| formula | space group | system | method | result |
|---|---|---|---|---|
| NbMoSSe3 | P3m1 | -1% uniaxial strain along [1-100] | GGA-PBE | DOS within ~0.2 eV of EF 0.455 states/eV per atom |
| Pt2PdNiSi4 | Pm, No. 6 | P = 12 GPa | GGA-PBE | DOS within ~0.2 eV of EF 0.261 states/eV per atom |
| hcp Cd | P63/mmc, No. 194 | - | GGA-PBEsol | DOS within ~0.2 eV of EF 0.220 states/eV per atom; mean carrier speed at the Fermi energy 14.22 10⁵ m/s |
| NbSSe | P-3m1, No. 164 | - | PBE+D3(BJ) | DOS within ~0.2 eV of EF 0.884 states/eV per atom |
| VPtNi2Si4 | Pm, No. 6 | - | revTPSS | DOS within ~0.2 eV of EF 0.482 states/eV per atom; spin polarization P close to the Fermi level -0.19 %; largest atomic spin magnetic moment 0.792 μ_B |
| TiNbN2 | P4/mmm, No. 123 | +4.5% shear deformation between [110] and [001] | GGA-PBEsol | DOS within ~0.2 eV of EF 0.460 states/eV per atom; mean carrier speed at the Fermi energy 7.653 10⁵ m/s; E_strained − E_unstrained 8.936 meV atom⁻¹; τ 5.981 GPa |
| NbMo | Cmmm, No. 65 | - | GGA-PBEsol | DOS within ~0.2 eV of EF 0.598 states/eV per atom; mean carrier speed at the Fermi energy 7.842 10⁵ m/s |
| CuHfTiBi3 | Pmm2 | - | GGA-PBE | DOS within ~0.2 eV of EF 0.707 states/eV per atom |
| B2NAs | C2/m, No. 12 | constrained to the B2NP lattice | rev-vdW-DF2 | DOS within ~0.2 eV of EF 0.300 states/eV per atom |
| NiAs-type MoN | P63/mmc | - | LDA | DOS within ~0.2 eV of EF 0.473 states/eV per atom; mean carrier speed at the Fermi energy 6.897 10⁵ m/s |
| PbSc2NbO6 | R32 | - | MS2 | DOS within ~0.2 eV of EF 0.463 states/eV per atom |
| ZrTa2C3 | P-3m1, No. 164 | +1.6% uniaxial deformation along [0001] | optB88-vdW | DOS within ~0.2 eV of EF 0.302 states/eV per atom |